Computed values

compound; symmetry; theory; remark; theoretical density [g/cm3]; experimental value
calcium zirconium oxide; Cmcm, #63; r2SCAN meta-GGA; -; 4.55; CaZrO3 (perovskite type, Pnma): density = 4.621 g/cm³ (X-ray cell volume)
WMo2Te2Se4; P3m1, #156; r2SCAN+rVV10; -; 7.64; -
VMo2Se2S4; P3m1, #156; r2SCAN+rVV10; -; 5.05; -
La3NiZn3; Imm2, #44; r2SCAN meta-GGA; -; 6.52; -
BaScCr2O8; P-3m1, #164; r2SCAN+U; -; 3.57; -
Ba4FeIr2O10; Cmc21, #36; r2SCAN+U; -; 7.53; -
C2H7N4NaO2; Pnma, #62; r2SCAN+rVV10; -; 1.70; -
In3Sn; P4/mmm; r2SCAN meta-GGA; elastically unstable; 7.24; -
SrNiRhGe2; I-4m2, #119; r2SCAN meta-GGA; -; 7.08; -
Sr2Pt4GaSn3; P-4m2, #115; r2SCAN meta-GGA; -; 10.2; -
MgAg4Au5; P4/mmm; r2SCAN meta-GGA; elastically unstable; 13.6; -
Ba8Ag2In; C2/m; r2SCAN meta-GGA; elastically unstable; 4.63; -
CuMn2O6; P-31m, #162; r2SCAN+U; -; 5.31; -
Ba2Pt4Zn3Sn; P-4m2, #115; r2SCAN meta-GGA; elastically unstable; 10.6; -
Sr2PtAu3Ge4; P-4m2, #115; r2SCAN meta-GGA; -; 9.85; -
(H5O2)2(SO4); P-421c, #114; r2SCAN+rVV10; -; 1.68; -
Cs3VO2(SO4)2; P2/c, #13; r2SCAN meta-GGA; -; 3.52; -
ZnInAlF6; Imma, #74; r2SCAN meta-GGA; -; 4.21; -
Zr6In2N; Fm-3m; r2SCAN meta-GGA; -; 7.19; -
BaAu2Se2; I41/amd, #141; r2SCAN+rVV10; elastically unstable; 7.91; -
Ba2PtSn; P21/m, #11; r2SCAN meta-GGA; elastically unstable; 6.89; -
Hf3Ti3NiSb2; P-62m; r2SCAN meta-GGA; -; 9.53; -
CaZn2Si2; I4/mmm; r2SCAN meta-GGA; -; 4.21; -
NiPd6Cu; P4/mmm, #123; r2SCAN meta-GGA; -; 11.2; -
NbCo4Zn; F-43m; r2SCAN meta-GGA; -; 8.82; -
cesium tetrabromoaluminate; Pnma, #62; r2SCAN+rVV10; elastically unstable; 3.64; -
K2SeBr6; P4/mnc; r2SCAN+rVV10; -; 3.83; -
La2Ni4GaSn3; P-4m2; r2SCAN meta-GGA; -; 7.93; -
CrFe5Al4; P4/mmm; r2SCAN meta-GGA; -; 5.95; -
IrPd2Al2; Cmmm; r2SCAN meta-GGA; elastically unstable; 10.6; -
Zr4PtAu3; Cm, #8; r2SCAN meta-GGA; -; 11.9; -
Ba3La; P-6m2, #187; r2SCAN meta-GGA; -; 4.00; -